DFT results

compound, space group, functional, surface formation energy calculated within the random-phase approximation (RPA) [J/m^2]
tetragonal Os3PtAl4, "P4/mmm, #123", "RPA on RPBE's orbitals, for r2SCAN's lowest face", 2.44
rock-salt HfC, -, "RPA on RPBE's orbitals, for r2SCAN's lowest face", 2.12
tetragonal Ti4AgZn, "P4/mmm, #123", "RPA on RPBE's orbitals, for r2SCAN's lowest face", 1.65
Y2CuSb4, P-4m2, "RPA on RPBE's orbitals, for r2SCAN+rVV10's lowest face", 0.84
CsCl-type YCu, -, "RPA on RPBE's orbitals, for r2SCAN+rVV10's lowest face", 1.35
NaCl-type BaPo, -, "RPA on RPBE's orbitals, for r2SCAN's lowest face", 0.36
hexagonal ThNi2, "P6/mmm, #191", "RPA on RPBE's orbitals, for r2SCAN's lowest face", 1.51
tetragonal Mo2N, -, "RPA on RPBE's orbitals, for r2SCAN+rVV10's lowest face", 2.18
delta-Pd2Al3, "P-3m1, #164", "RPA on RPBE's orbitals, for r2SCAN's lowest face", 1.52
orthorhombic La(CN2)F, "Cmcm, #63", "RPA on RPBE's orbitals, for r2SCAN's lowest face", 0.86
1T-PtTe2, -, "RPA on RPBE's orbitals, for r2SCAN+D4's lowest face", 0.26
ilmenite-type ZnTiO3, R-3, "RPA on RPBE's orbitals, for r2SCAN's lowest face", 0.67
trigonal ordered Ga0.5Al0.5N, "P3m1, #156", "RPA on RPBE's orbitals, for r2SCAN+rVV10's lowest face", 2.20
cubic AuGa2, "Fm-3m, #225", "RPA on RPBE's orbitals, for r2SCAN's lowest face", 1.00
orthorhombic TaMo, "Cmmm, #65", "RPA on RPBE's orbitals, for r2SCAN+rVV10's lowest face", 3.01
tetragonal LaSnBi, "P4/nmm, #129", "RPA on RPBE's orbitals, for r2SCAN+rVV10's lowest face", 0.58
tetragonal SrTa2Ir2, "I4/mmm, #139", "RPA on RPBE's orbitals, for r2SCAN's lowest face", 1.51
CsCl-type LiAg, "Pm-3m, #221", "RPA on RPBE's orbitals, for r2SCAN's lowest face", 0.78
B20 RhSi, P213, "RPA on RPBE's orbitals, for r2SCAN's lowest face", 1.84
orthorhombic Pr2Co2Al, "Immm, #71", "RPA on RPBE's orbitals, for PBEsol's lowest face", 1.32
inverse perovskite Sc3InN, -, "RPA on RPBE's orbitals, for r2SCAN+rVV10's lowest face", 1.57
cubic TmP, "Fm-3m, #225", "RPA on RPBE's orbitals, for r2SCAN's lowest face", 0.98
cubic Ir2BeAl, "Fm-3m, #225", "RPA on RPBE's orbitals, for r2SCAN's lowest face", 2.90
tetragonal SrScPt, "P4/nmm, #129", "RPA on RPBE's orbitals, for r2SCAN+rVV10's lowest face", 0.43